Calculated properties

| Crystal | Symmetry | Case | Method | Remark | Result |
|---|---|---|---|---|---|
| Ni4CuAgTe8 | F-43m | - | LAK | doubtful: it includes the strain energy of another functional's geometry | formation energy -0.1 eV per atom |
| B2NP | R3m | (11-20) surface, 8.7 Å film | PBEsol | - | VBM depth below vacuum 4.8 eV |
| PtSnSeS3 | - | isolated sheet | PBEsol | - | hole effective mass mh* harmonically averaged over directions 0.462 mₑ; alloy formation energy referenced to the corresponding SnPtS4 and SnPtSe4 sheets 7.526 meV per atom |
| AlGa2N3 | I-4m2, No. 119 | - | r2SCAN | - | one-third of the trace of the high-frequency dielectric tensor 5.014; mean long-wavelength refractive index 2.239; signed birefringence (nε − nω) -0.005 |
| NiMo | - | (110) surface slab, ~11 Å thick ({100} of the parent cubic lattice) | PBE | - | electronic density of states near the Fermi level (within about 0.2 eV) 1.007 states/eV per atom |
| V2Ta3C5 | Immm, No. 71 | - | PBEsol | - | formation energy -0.6 eV per atom |
| β-Sn-type indium(III) antimonide(100) | - | thickness t = 14.5 Å | LDA | doubtful: it includes the strain energy of another functional's geometry | E_surf 0.5 J m⁻² |
| Al4Ni(110) | I4/m, No. 87 | thickness t = 4.3 Å | MACE-MPA-0 (machine-learned potential) | - | E_surf 1.0 J m⁻² |